crystal  system  functional  remark  log₁₀ of the barrier-crossing rate (s⁻¹ per free site) from the gas phase at 250 °C and 1 Torr  log₁₀ of the barrier-crossing rate (s⁻¹ per free site) from the gas phase at 600 °C and 1 Torr  log₁₀ of the surface reaction rate constant k (s⁻¹) from the adsorbed state at 25 °C  log₁₀ of the surface reaction rate constant k (s⁻¹) from the adsorbed state at 250 °C  log₁₀ of the surface reaction rate constant k (s⁻¹) from the adsorbed state at 600 °C
α-cristobalite SiO2(101) with 4.9 single silanols per nm²  etch step (*O)3SiF + HF(g) → (*O)2SiF2 + *OH (HF breaking the Si-O back bond; biaxially strained by -4%), 1.50 nm² cell  transition-state theory on HSE06-D3(BJ)//r2SCAN+rVV10 with a ωB97M-V cluster correction  r2SCAN+rVV10 missed its lab check on barriers  -8.0  -3.7  -15.9  -3.8  2.7